Relaxed structures from a DFT study of a free-standing (101) film of 8 cation layers cut from tetragonal (P42/nmc) Hf0.5Zr0.5O2; indexed on a 3.6 × 3.6 × 5.2 Å cell, Hf and Zr in alternate planes, with 4 H2O taken up on each face per 45 Å² cell

They can include metastable forms, forms that only their symmetry keeps from distorting, and reference structures, such as a clean host or a free molecule. Many lattices were held, and may come from another functional. Learned potentials proposed many of the starting structures, and made any amorphous part.

A film (16 H, 16 Hf, 72 O and 16 Zr atoms), relaxed in r2SCAN+rVV10:
120
Lattice="7.1594 0 0 3.5797 6.2971 0 0 0 43.6" pbc="T T F"
H 6.503 0.223 6.994
O 6.82 0.227 7.9
H 6.057 0.592 8.474
H 3.658 5.096 8.576
H 0.934 1.409 8.785
H 5.009 4.439 9.022
H 4.468 1.855 9.097
O 4.049 4.306 9.051
O 5.006 1.127 9.434
O 1.461 1.841 9.473
H 7.257 6.289 9.702
H 8.771 3.367 9.915
O 6.549 5.846 10.222
O 8.879 4.131 10.558
O 5.519 3.459 10.946
O 7.015 0.027 10.98
Zr 1.772 1.048 11.318
Hf 3.701 4.306 11.333
Zr 5.536 1.41 11.467
O 3.469 2.134 11.533
Hf 7.141 4.436 11.698
O 7.429 2.341 12.129
O 5.366 5.526 12.424
O 8.354 5.989 12.465
O 3.14 4.113 13.294
O 5.377 1.958 13.677
O 1.982 1.489 13.831
O 7.084 4.288 13.821
Hf 7.327 2.304 14.345
Zr 8.989 5.479 14.358
Zr 5.548 5.708 14.486
Hf 3.633 2.501 14.554
O 7.16 0.164 14.654
O 3.767 0.273 15.127
O 8.949 3.612 15.375
O 4.908 3.979 15.427
O 6.851 2.206 16.348
O 3.542 2.304 16.676
O 5.4 6.147 16.748
O 9.113 5.84 16.784
Hf 3.741 0.371 17.354
Zr 5.41 3.548 17.37
Zr 9.093 3.681 17.43
Hf 7.217 0.515 17.515
O 7.189 4.486 17.817
O 3.693 4.535 18.082
O 5.377 1.673 18.33
O 1.47 1.91 18.36
O 3.425 0.293 19.397
O 7.136 0.307 19.581
O 5.455 3.875 19.769
O 8.981 4.005 19.784
Zr 1.799 1.6 20.364
Zr 5.43 1.636 20.397
Hf 3.676 4.711 20.364
Hf 7.198 4.792 20.422
O 3.598 2.474 20.927
O 7.193 2.496 21.013
O 5.38 6.009 21.275
O 8.796 6.096 21.282
O 3.545 4.598 22.42
O 7.153 4.596 22.475
O 1.803 1.879 22.735
O 5.378 1.916 22.762
Hf 3.578 2.743 23.332
Hf 7.183 2.729 23.346
Zr 5.371 5.892 23.343
Zr 8.92 5.887 23.33
O 7.146 0.432 23.927
O 3.564 0.471 23.938
O 5.368 4.024 24.228
O 8.955 4.003 24.208
O 7.243 2.538 25.399
O 3.579 2.594 25.385
O 8.899 6.129 25.672
O 5.361 6.186 25.746
Hf 3.571 0.74 26.313
Hf 7.086 0.677 26.263
Zr 8.923 3.849 26.273
Zr 5.29 3.867 26.291
O 7.116 4.634 26.92
O 3.522 4.773 26.866
O 5.376 1.982 27.105
O 1.966 2.023 27.252
O 3.883 0.423 28.33
O 7.136 0.636 28.311
O 5.227 4.036 28.603
O 8.947 4.175 28.805
Zr 5.322 1.791 29.218
Hf 6.995 4.917 29.164
Zr 1.66 1.932 29.284
Hf 3.56 5.086 29.309
O 7.052 2.815 29.859
O 5.39 6.274 29.901
O 3.53 2.43 29.996
O 5.793 0.098 30.365
O 4.101 4.586 31.234
O 7.157 5.028 31.194
O 1.542 1.96 31.578
O 5.465 2.2 31.978
Zr 5.328 6.142 32.048
Hf 3.414 2.85 32.183
Hf 7.18 3.251 32.176
Zr 8.912 6.228 32.383
O 3.474 0.815 32.718
O 9.041 4.186 32.743
O 7.22 0.197 33.112
O 6.054 4.664 33.437
H 5.356 4.193 33.948
H 7.369 1.425 34.034
O 7.309 2.423 34.214
O 3.973 3.132 34.201
H 4.462 2.369 34.534
H 7.44 5.897 34.594
O 8.379 6.127 34.701
H 7.993 2.772 34.831
H 2.849 3.498 35.127
H 8.777 5.328 35.124
O 9.176 3.728 35.687
H 2.248 3.571 36.606

A film (16 H, 16 Hf, 72 O and 16 Zr atoms), relaxed in r2SCAN+rVV10:
120
Lattice="7.1594 0 0 3.5797 6.2971 0 0 0 43.7" pbc="T T F"
H 6.429 0.155 6.981
O 6.746 0.163 7.887
H 5.981 0.528 8.462
H 3.586 5.042 8.57
H 0.838 1.355 8.786
O 3.974 4.252 9.048
H 4.935 4.376 9.014
H 4.397 1.784 9.092
O 4.939 1.058 9.425
O 1.366 1.784 9.475
H 7.189 6.23 9.702
H 8.691 3.314 9.915
O 6.478 5.788 10.22
O 8.802 4.081 10.555
O 5.455 3.398 10.928
O 10.518 6.262 10.984
Zr 1.698 0.984 11.312
Hf 3.631 4.239 11.322
Zr 5.46 1.352 11.463
O 3.394 2.076 11.485
Hf 7.065 4.379 11.697
O 7.361 2.286 12.131
O 5.29 5.453 12.418
O 8.268 5.942 12.475
O 3.041 4.02 13.28
O 5.289 1.974 13.648
O 1.938 1.428 13.806
O 7.008 4.234 13.835
Hf 7.261 2.231 14.321
Zr 8.926 5.386 14.344
O 7.079 0.108 14.497
Zr 5.483 5.668 14.48
Hf 3.562 2.447 14.567
O 3.735 0.238 15.128
O 8.864 3.509 15.386
O 4.786 3.973 15.463
O 6.671 2.052 16.305
O 1.719 0.006 16.659
O 3.472 2.266 16.734
O 9.121 5.77 16.756
Hf 3.694 0.279 17.303
Zr 5.37 3.406 17.345
Zr 9.078 3.681 17.433
O 7.104 4.444 17.511
Hf 7.162 0.475 17.569
O 3.733 4.542 18.104
O 5.277 1.535 18.38
O 1.265 1.992 18.444
O 3.125 0.105 19.298
O 7.072 0.291 19.706
O 5.533 3.795 19.742
O 8.907 4.274 19.661
Zr 1.803 1.455 20.345
Hf 3.7 4.61 20.298
Zr 5.507 1.69 20.431
Hf 7.178 4.794 20.532
O 3.551 2.466 20.635
O 7.298 2.552 21.085
O 5.299 5.884 21.352
O 8.479 6.271 21.398
O 3.206 4.489 22.308
O 7.091 4.599 22.642
O 5.368 2.138 22.701
O 1.904 1.827 22.753
Hf 7.269 2.661 23.325
Zr 8.956 5.832 23.346
Zr 5.497 5.974 23.411
Hf 3.605 2.804 23.455
O 7.158 0.457 23.826
O 3.676 0.544 24.047
O 8.89 3.962 24.313
O 5.025 4.19 24.301
O 6.876 2.536 25.351
O 3.533 2.621 25.52
O 5.408 6.256 25.711
O 8.982 6.173 25.81
Zr 5.369 3.876 26.303
Hf 3.619 0.746 26.369
Hf 7.215 0.756 26.35
Zr 9.059 3.947 26.383
O 7.175 4.666 26.953
O 3.656 4.84 26.969
O 1.639 2.075 27.173
O 5.19 2.045 27.318
O 3.205 0.458 28.366
O 7.145 0.674 28.395
O 9.076 4.11 28.666
O 5.347 4.213 28.894
Hf 7.289 4.959 29.24
Zr 1.802 1.851 29.27
Zr 5.49 2.001 29.358
Hf 3.585 5.134 29.369
O 7.254 2.874 29.878
O 5.285 0.031 29.951
O 3.6 2.486 30.062
O 1.346 0.151 30.431
O 3.031 4.663 31.31
O 7.138 5.07 31.29
O 5.617 2 31.642
O 1.662 2.237 32.048
Zr 8.922 6.187 32.064
Hf 3.725 2.92 32.247
Hf 7.114 3.28 32.391
Zr 5.453 6.281 32.414
O 3.673 0.879 32.767
O 5.23 4.267 32.787
O 7.078 0.206 33.235
O 8.271 4.756 33.518
H 6.98 1.011 33.852
H 8.978 4.3 34.03
O 6.905 2.478 34.245
O 3.167 3.193 34.249
H 2.649 2.454 34.595
H 6.825 6.085 34.718
O 5.874 6.274 34.731
H 6.362 2.899 34.928
H 4.262 3.689 35.227
H 5.466 5.489 35.188
O 5.026 4.015 35.814
H 4.707 3.974 36.719
